Simulation summary

TiV in P21/m / GGA-PBEsol / V/N: 15 Å3/atom
Y16Al15MoO48 in P-1 / r2SCAN0 / V/N: 10 Å3/atom
CaNi5 in P6/mmm, double counting: fixed, kelvin: 600 / r2SCAN+DMFT at 600 K with a fixed double counting / DMFT magnetic-ion character of the band-edge states (lesser of the two edge values, 0 if there is no gap or a broad band defines it): 0.00 %
Na2ZnSiS4 in I-4 / r²SCAN / high-frequency dielectric constant ε∞ (r2SCAN): 4.10
SrMg3O4 in Pm-3m / r²SCAN / ΔEf: -2.6 eV per atom
SbSi15F64 in P-43m, (100) surface / r2SCAN+rVV10 / surface energy per unit area: 0.1 J/m2
ordered Cd0.5Zn0.5S in I-42d / r²SCAN / modulus of rigidity: 25 GPa / E: 66 GPa
Sc3CoGa3 in C2/m / r²SCAN / maximum on-site magnetic moment: 1.24 μB / Js: 0.00 T / abs((N_↑ − N_↓)/(N_↑ + N_↓)) at EF: 0.00 % / E(lowest non-FM order) − E(FM): -30 meV per magnetic atom
La2Ni4ZnSi3 in P4mm / r²SCAN / V/N: 17 Å3/atom
Ca8ZnFe6SnSi16O48 in C2 / r2SCAN+U / bulk modulus B0: 111 GPa
Rh18Zn11B8 in P4/mbm / r²SCAN / bulk modulus B0: 216 GPa
CoSc8Al7F48 in R-3, (110) face / r²SCAN / surface energy per unit area: 0.8 J/m2
Ti5ZnGa3 in P63/mcm / r²SCAN / total magnetic moment per atom: 0.0 μB per atom
ScFe2SiC in Cmcm, (110) face / r²SCAN / workfunction: 3.2 eV
Gd2Pt in Pnma, (001) face / r²SCAN / molecular H2S adsorption energy (DFT, r2SCAN): -0.60 eV
Li6CdBi5 in P2/m / r2SCAN+rVV10 / computed band-gap energy: 0.0 eV
Ta2Ru3Pd3 in Pmmm / r²SCAN / total magnetic moment per atom: 0.0 μB per atom
NdCo2P2 in I4/mmm, (103) face / RPBE / E_ads(O) from RPBE: -0.84 eV / E_ads(N) from RPBE: -0.10 eV / nitrogen adsorption energy minus oxygen adsorption energy calculated with the RPBE functional: 0.734 eV
LaSc3Nb4(PO4)8(SO4)4 in P1 / r2SCANh / ΔEf: -2.6 eV per atom
Mg2WPt9 in P4/mmm / r²SCAN / bulk modulus B0: 230 GPa
orthorhombic Y2TiO5 in Pnma, interstitial Cl / r2SCAN, against HSE06's band edges / donor ionization energy ΔED from the conduction band edge: 3.98 eV / acceptor level position above Ev: 1.20 eV / depth of the defect's deepest level from the nearer band edge: 1.20 eV
AgMg3Cr8F48 in P-1 / r2SCAN+U+rVV10 (remark: the magnetic order is undecided) / total magnetic moment per atom: 0.1 μB per atom
TbSbTe in Pnma / r²SCAN / ρ_calc: 7.96 g/cm³ / energy relative to the most stable decomposition products: 5 meV atom⁻¹ / electronic density of states at the Fermi level N(EF): 0.09 per eV per atom
monoclinic lanthanum oxyorthosilicate / r2SCAN+U, at the ground state's structure / estimated depth of the Ce³⁺ 5d level below the conduction band edge: 0.47 eV